fluorite-type PtSn$_{2}$(110) surface, t$_{film}$ = 6.8 Å | r2SCAN+SOC | specific surface energy 0.72 J/m^2